Calculated properties

Q: What does harmonic transition-state theory on rev-vdW-DF2 give for the reaction N2H4* → NH2NH* + H* on Ru(10-15) precovered with 1.2 dmbd per nm² (1.69 nm² cell, dmbd: 2,3-dimethylbutadiene) (remark: this method missed its lab check on clean surfaces' barriers)?
A: The log₁₀ of the forward rate constant kf (s⁻¹) at 200 °C is 8.7, the log₁₀ of the forward rate constant kf (s⁻¹) at 300 °C is 9.5, the log₁₀ of the forward rate constant kf (s⁻¹) at 400 °C is 10.1 and the log10 of the reverse rate constant in s⁻¹ at 300 °C, per site at unit coverages is 4.0.

Q: What does harmonic transition-state theory on RPBE//rev-vdW-DF2 give for the reaction Ir(EtCp)(chd)* → Ir(cyclo[C(CHCH3)CHCHCHCH])(chd)* + H* on Ir(111) precovered with 3.7 NH per nm² (1.61 nm² cell, chd: 1,3-cyclohexadiene) (remark: the layer has a lower arrangement that the search missed; the search may have missed a lower arrangement of the layer; may be too fast, as any rise to the separated fragments isn't counted; the reactant is unbound in this method, so this means little)?
A: The log₁₀ of the forward rate constant kf (s⁻¹) at 200 °C is -5.3, the log₁₀ of the forward rate constant kf (s⁻¹) at 300 °C is -2.1 and the log₁₀ of the forward rate constant kf (s⁻¹) at 400 °C is 0.1.

Task: estimate the harmonic transition-state theory on RPBE//rev-vdW-DF2 result for the reaction Mo(N(CH3)2)2* → Mo(N(CH3)2)* + N(CH3)2* on Mo/Si-terminated tetragonal MoSi2(110).
Answer: log₁₀ of the forward rate constant kf (s⁻¹) at 200 °C -3.3, log₁₀ of the forward rate constant kf (s⁻¹) at 300 °C -0.5, log₁₀ of the forward rate constant kf (s⁻¹) at 400 °C 1.5 and log10 of the reverse rate constant in s⁻¹ at 300 °C, per site at unit coverages 1.1

Task: estimate the harmonic transition-state theory on RPBE//rev-vdW-DF2 result for the dissociation of adsorbed Ni(CH₂CHCH₂)₂ into adsorbed Ni(CH₂CHCH₂)(CH₂CHCH) and H on Ni/Si-terminated NiSi(111) at a preadsorbed Si coverage of 2.6 nm⁻² (surface cell area 1.16 nm²) (remark: the barrier may be too low, as DFT didn't follow the whole path; may be too fast, as any rise to the separated fragments isn't counted).
Answer: log₁₀ of the forward rate constant kf (s⁻¹) at 200 °C 0.0, log₁₀ of the forward rate constant kf (s⁻¹) at 300 °C 2.2, log₁₀ of the forward rate constant kf (s⁻¹) at 400 °C 3.8 and log10 γ at 300 °C, γ = reaction probability per gas-surface collision -12.0

Q: What does harmonic transition-state theory on optB88-vdW//rev-vdW-DF2 give for CH₃CCHCCH₃* → CH₃CCHCCH₂* + H* on Co/Si-terminated CoSi₂(110) (remark: the same calculation in rev-vdW-DF2 missed its lab check on barriers)?
A: The log₁₀ of the forward rate constant kf (s⁻¹) at 200 °C is 1.8, the log₁₀ of the forward rate constant kf (s⁻¹) at 300 °C is 3.7, the log₁₀ of the forward rate constant kf (s⁻¹) at 400 °C is 5.0 and the log10 of the reverse rate constant in s⁻¹ at 300 °C, per site at unit coverages is 6.5.

Q: What does harmonic transition-state theory on rev-vdW-DF2 give for H abstraction from Si₂H₆* forming SiH₃SiH₂* and H* on Rh(211) functionalized with 1.7 acac per nm² (1.78 nm² cell, acac: acetylacetonate) (remark: this method missed its lab check on clean surfaces' barriers; it may split as it lands; only an estimate, as no saddle converged)?
A: The log₁₀ of the forward rate constant kf (s⁻¹) at 200 °C is -6.8, the log₁₀ of the forward rate constant kf (s⁻¹) at 300 °C is -3.5 and the log₁₀ of the forward rate constant kf (s⁻¹) at 400 °C is -1.2.

Q: What does harmonic transition-state theory on rev-vdW-DF2 give for Hf(NH₃)I₂* → Hf(NH₂)(HI)I* on Hf/N-terminated HfN(100) (remark: this method missed its lab check on barriers; only an estimate, as no saddle converged)?
A: The log₁₀ of the forward rate constant kf (s⁻¹) at 200 °C is -1.5, the log₁₀ of the forward rate constant kf (s⁻¹) at 300 °C is 1.0, the log₁₀ of the forward rate constant kf (s⁻¹) at 400 °C is 2.8 and the log10 of the reverse rate constant in s⁻¹ at 300 °C is 11.3.

Q: What does harmonic transition-state theory on rev-vdW-DF2 give for the reaction CH3OH* → CH3O* + H* on Mo(321) precovered with 3.0 (CH3)3CN per nm² (1.67 nm² cell) (remark: this method missed its lab check on clean surfaces' barriers; the layer has a lower arrangement that the search missed; the search may have missed a lower arrangement of the layer)?
A: The log₁₀ of the forward rate constant kf (s⁻¹) at 200 °C is 11.7, the log₁₀ of the forward rate constant kf (s⁻¹) at 300 °C is 12.0, the log₁₀ of the forward rate constant kf (s⁻¹) at 400 °C is 12.2 and the log10 of the reverse rate constant in s⁻¹ at 300 °C, per site at unit coverages is -4.5.

Q: What does harmonic transition-state theory on rev-vdW-DF2 give for the dissociation step *Co(CH₂CHCH₂)(CO)₃ → *Co(CO)₃ + *CH₂CHCH₂ on the (0001) facet of Co (remark: this method missed its lab check on barriers; a ligand is bound by another atom than usual; it probably has a faster way to split)?
A: The log₁₀ of the forward rate constant kf (s⁻¹) at 200 °C is 10.9, the log₁₀ of the forward rate constant kf (s⁻¹) at 300 °C is 11.4, the log₁₀ of the forward rate constant kf (s⁻¹) at 400 °C is 11.7 and the log10 of the reverse rate constant in s⁻¹ at 300 °C, per site at unit coverages is 5.7.

Q: What does harmonic transition-state theory on rev-vdW-DF2 give for the reaction ZrI₄* + AlH₂* → AlH₂I* + ZrI₃* on Al-terminated D023-ZrAl₃(110) (remark: this method missed its lab check on barriers)?
A: The log10 of the forward rate constant in site⁻¹ s⁻¹ at 200 °C and unit coverages is 3.7, the log10 of the forward rate constant in site⁻¹ s⁻¹ at 300 °C and unit coverages is 5.3, the log10 of the forward rate constant in site⁻¹ s⁻¹ at 400 °C and unit coverages is 6.4 and the log10 of the reverse rate constant in s⁻¹ at 300 °C, per site at unit coverages is 5.7.

Q: What does harmonic transition-state theory on rev-vdW-DF2 give for the reaction Al(C2H5)3* → Al(C2H5)2* + C2H5* on Al/Ni-terminated NiAl(110) precovered with 1.2 acac per nm² (1.64 nm² cell, acac: acetylacetonate) (remark: this method missed its lab check on clean surfaces' barriers; may be too fast, as any rise to the separated fragments isn't counted)?
A: The log₁₀ of the forward rate constant kf (s⁻¹) at 200 °C is 9.5, the log₁₀ of the forward rate constant kf (s⁻¹) at 300 °C is 10.1, the log₁₀ of the forward rate constant kf (s⁻¹) at 400 °C is 10.4 and the base-10 logarithm of the reaction probability per incident gas molecule at 300 °C, if not blocked by the layer is 0.0.

Q: What does harmonic transition-state theory on RPBE//rev-vdW-DF2 give for the surface reaction WO₂(a) → WO(a) + O(a) on the Si termination of tetragonal WSi₂(112) in the presence of 12.1 preadsorbed O atoms per nm² (surface cell area 1.24 nm²) (remark: the surface itself rearranges; the layer rearranges into a higher form than its reference, and a lower one may exist; an adsorbed state may be short-lived; may include a further rebuilding of the surface; no saddle, and the path may rise further)?
A: The log₁₀ of the forward rate constant kf (s⁻¹) at 200 °C is -9.8, the log₁₀ of the forward rate constant kf (s⁻¹) at 300 °C is -5.9 and the log₁₀ of the forward rate constant kf (s⁻¹) at 400 °C is -3.2.